Calculated properties

1. NaSb5O8 [#2]: r2SCAN B/G ratio 1.46, vl 2.95 km/s, transverse wave speed cT 1.76 km/s, Debye-averaged speed of sound 1.95 km/s, Debye temperature 224 K, κph,min 0.54 W m⁻¹ K⁻¹
2. La5YIn6 [Immm]: r2SCAN (remark: metallic, and in good metals electrons carry most of the heat) B/G ratio 2.44, vl 3.47 km/s, transverse wave speed cT 1.79 km/s, Debye-averaged speed of sound 2.00 km/s, Debye temperature 191 K, κph,min 0.40 W m⁻¹ K⁻¹